Calculated properties

TiC(100)/In4Sn3O12(01-1) junction by r²SCAN+rVV10 (remark: this method failed a lab check: work of separation) → work of separation 1.54 J/m²
R-3 MgTiO3(0001) on C2/c MgGeO3(110) by r²SCAN+rVV10 → work of separation 1.16 J/m², shortest distance across 1.94 Å, interface dipole -1.06 eV
FeB(210)/NbAu2(11-20) junction by r²SCAN+rVV10 → work of separation 3.64 J/m², shortest distance across 2.12 Å, contact potential -0.04 eV
Sr3SiO(010)/Si2CN4(100) junction by r²SCAN+rVV10 → work of separation 2.00 J/m², shortest distance across 1.62 Å, interface dipole -2.18 eV
SiC(110) (F-43m)/ScNiBi(110) junction by r²SCAN+rVV10 → work of separation 2.58 J/m², shortest distance across 2.02 Å, interface dipole 1.08 eV
AgAlSe2(110)/trigonal La2O3(0001) junction by r²SCAN+rVV10 → work of separation 0.99 J/m², shortest distance across 1.75 Å, interface dipole 1.14 eV
Ba2CaWO6(001)/ScF3(100) junction by r²SCAN+rVV10 → work of separation 1.70 J/m², shortest distance across 1.96 Å, interface dipole -4.22 eV
SrBi2Ta2O9(100)/WO3(001) junction by r²SCAN+rVV10 → work of separation 1.15 J/m², shortest distance across 2.14 Å, interface dipole 0.25 eV